DFT results

Q: What does r2SCAN+rVV10 give for polar orthorhombic (Pca21) HfO2 with Si on 3.12% of the cation sites and Ti on 3.12% of the cation sites (stress-free, one quasi-random Hf30SiTiO64 cell)?
A: The effective coordination number of Si is 4.9, the mean bond length of Si is 1.787 Å, the effective coordination number of Hf is 6.6, the mean bond length of Hf is 2.122 Å, the effective coordination number of Ti is 5.8 and the mean bond length of Ti is 1.998 Å.

Q: What does r2SCAN+rVV10 give for antipolar o-Hf0.5Zr0.5O2 (Pbca) with Si substituted at 6.25% of the cation sites (clamped to the polar phase's (001) plane at 0% biaxial strain, in its own lowest orientation, one quasi-random Hf15Zr15Si2O64 cell)?
A: The effective coordination number of Si is 3.9, the mean bond length of Si is 1.679 Å, the effective coordination number of Hf is 6.7, the mean bond length of Hf is 2.138 Å, the effective coordination number of Zr is 6.7 and the mean bond length of Zr is 2.149 Å.

Task: estimate the r2SCAN+rVV10 result for polar orthorhombic (Pca21) HfO2 with Si on 6.25% of the cation sites and uncompensated vacancies on 1.56% of the O sites (stress-free, one quasi-random Hf30Si2O63 cell).
Answer: effective coordination number of Si 5.3, mean bond length of Si 1.798 Å, effective coordination number of Hf 6.4, mean bond length of Hf 2.119 Å, effective coordination number of O 3.1 and mean bond length of O 2.082 Å

Q: What does r2SCAN+rVV10 give for P21/c HfO2 doped with 6.25% Si on cation sites, the dopants filling adjacent cation planes in turn perpendicular to the b axis of the polar phase (stress-free, Hf30Si2O64 cell)?
A: The effective coordination number of Si is 4.9, the mean bond length of Si is 1.773 Å, the effective coordination number of Hf is 6.5, the mean bond length of Hf is 2.113 Å, the effective coordination number of O is 3.1 and the mean bond length of O is 2.074 Å.

Task: estimate the r2SCAN+rVV10 result for silicon-doped ZrO2 in the polar Pca2_1 phase, Si on 6.25% of cation sites (clamped to the polar phase's (001) plane at -1% biaxial strain, in its own lowest orientation, one quasi-random Zr30Si2O64 cell).
Answer: effective coordination number of Si 4.9, mean bond length of Si 1.733 Å, effective coordination number of Zr 6.5, mean bond length of Zr 2.127 Å, effective coordination number of O 3.1 and mean bond length of O 2.079 Å

Q: What does r2SCAN+rVV10 give for P42/nmc-phase Hf0.5Zr0.5O2 with 6.25% Gd and 3.12% Si cation substitution, compensated by vacancies on 1.56% of the O sites (stress-free, one quasi-random Zr15Hf14Gd2SiO63 cell)?
A: The effective coordination number of Si is 4.0, the mean bond length of Si is 1.669 Å, the effective coordination number of O is 3.2 and the mean bond length of O is 2.120 Å.

Task: estimate the r2SCAN+rVV10 result for tetragonal (P42/nmc) HfO2 with Si on 9.38% of the cation sites (stress-free, one quasi-random Hf29Si3O64 cell) (remark: the tetragonal cell is distorted, and is tetragonal only on average).
Answer: effective coordination number of Si 4.0, mean bond length of Si 1.665 Å, effective coordination number of Hf 6.3, mean bond length of Hf 2.117 Å, effective coordination number of O 2.8 and mean bond length of O 2.033 Å

Q: What does r2SCAN+rVV10 give for silicon-doped ZrO2, monoclinic P21/c polymorph, 3.12% cation-site doping (stress-free, one quasi-random Zr31SiO64 cell)?
A: The effective coordination number of Si is 4.9, the mean bond length of Si is 1.782 Å, the effective coordination number of Zr is 6.6, the mean bond length of Zr is 2.135 Å, the effective coordination number of O is 3.3 and the mean bond length of O is 2.116 Å.

Q: What does r2SCAN+rVV10 give for a (001)-oriented TiO2/SiO2 superlattice in the rutile structure (1 and 1 cation planes in turn, stress-free, space group Cmmm) (remark: not checked against measurements)?
A: The effective coordination number of Si is 6, the largest displacement of Si from its ideal site is 0.00 Å and the largest displacement of O from its ideal site is 0.10 Å.

Q: What does r2SCAN+rVV10 give for tetragonal HfO2 (P42/nmc) containing 12.5 at.% Si (cation basis) aggregated on adjacent cation sites (stress-free, Hf28Si4O64 cell) (remark: the tetragonal cell is distorted, and is tetragonal only on average)?
A: The effective coordination number of Si is 4.6, the mean bond length of Si is 1.710 Å, the effective coordination number of Hf is 6.6, the mean bond length of Hf is 2.127 Å, the effective coordination number of O is 2.9 and the mean bond length of O is 2.029 Å.

Q: What does r2SCAN+rVV10 give for silicon-doped tetragonal-phase Hf0.5Zr0.5O2 (P42/nmc), doping level 18.8% of cation sites (stress-free, one quasi-random Hf13Zr13Si6O64 cell) (remark: the tetragonal cell is distorted, and is tetragonal only on average)?
A: The effective coordination number of Si is 4.1, the mean bond length of Si is 1.681 Å, the effective coordination number of Hf is 6.3, the mean bond length of Hf is 2.117 Å, the effective coordination number of Zr is 6.2 and the mean bond length of Zr is 2.120 Å.

Task: estimate the r2SCAN+rVV10 result for silicon-doped ZrO2, monoclinic P21/c polymorph, 6.25% cation-site doping (stress-free, one quasi-random Zr30Si2O64 cell).
Answer: effective coordination number of Si 4.0, mean bond length of Si 1.667 Å, effective coordination number of Zr 6.5, mean bond length of Zr 2.133 Å, effective coordination number of O 3.1 and mean bond length of O 2.077 Å

Task: estimate the r2SCAN+rVV10 result for P42/nmc-phase Hf0.5Zr0.5O2 with 12.5% Al and 6.25% Si cation substitution, compensated by vacancies on 3.12% of the O sites (stress-free, one quasi-random Hf13Zr13Al4Si2O62 cell) (remark: the tetragonal cell is distorted, and is tetragonal only on average).
Answer: effective coordination number of Si 4.0, mean bond length of Si 1.656 Å, effective coordination number of O 2.8 and mean bond length of O 2.018 Å

Task: estimate the r2SCAN+rVV10 result for Hf0.5Zr0.5O2 in the polar orthorhombic Pca2_1 structure doped with Si at 3.12% of cation sites and containing uncompensated O vacancies at 1.56% of O sites (stress-free, one quasi-random Zr16Hf15SiO63 cell).
Answer: effective coordination number of Si 2.9, mean bond length of Si 1.777 Å, effective coordination number of Hf 6.7, mean bond length of Hf 2.127 Å, effective coordination number of Zr 6.7 and mean bond length of Zr 2.144 Å

Task: estimate the r2SCAN+rVV10 result for a (110)-oriented TiO2/SiO2 superlattice in the rutile structure (2 and 1 cation planes in turn, stress-free, space group Cmcm) (remark: not checked against measurements; functionals give different space groups; one mode may be slightly unstable).
Answer: effective coordination number of Si 5.5, largest displacement of Si from its ideal site 0.14 Å and largest displacement of O from its ideal site 0.15 Å

Q: What does r2SCAN+rVV10 give for tetragonal (P42/nmc) ZrO2 with Si on 12.5% of the cation sites, with the dopants filling adjacent cation planes in turn, normal to the polar phase's a axis (stress-free, Zr28Si4O64 cell) (remark: the tetragonal cell is distorted, and is tetragonal only on average)?
A: The effective coordination number of Si is 4.0, the mean bond length of Si is 1.656 Å, the effective coordination number of Zr is 6.6, the mean bond length of Zr is 2.145 Å, the effective coordination number of O is 2.7 and the mean bond length of O is 2.019 Å.

Task: estimate the r2SCAN+rVV10 result for P42/nmc ZrO2 containing 3.12 cation% Si and non-compensating O vacancies on 3.12% of the O sublattice (stress-free, one quasi-random Zr31SiO62 cell).
Answer: effective coordination number of Si 4.0, mean bond length of Si 1.673 Å, effective coordination number of Zr 6.5, mean bond length of Zr 2.153 Å, effective coordination number of O 3.2 and mean bond length of O 2.120 Å

Q: What does r2SCAN+rVV10 give for rutile-phase TiO2 with 1 substitutional Si on the Ti sublattice per 16-formula-unit supercell (stress-free, space group Fmmm) (remark: not checked against measurements)?
A: The effective coordination number of Si is 6, the largest displacement of Si from its ideal site is 0.00 Å and the largest displacement of O from its ideal site is 0.15 Å.

Q: What does r2SCAN+rVV10 give for cubic zinc-blende GaN with Si substituted on 6.25% of the cation sites and 2.08% of the cation sites left vacant for charge compensation (stress-free, one quasi-random Ga44Si3N48 cell)?
A: The effective coordination number of Si is 3.9, the mean bond length of Si is 1.767 Å, the effective coordination number of Ga is 4.0, the mean bond length of Ga is 1.940 Å, the effective coordination number of N is 3.8 and the mean bond length of N is 1.923 Å.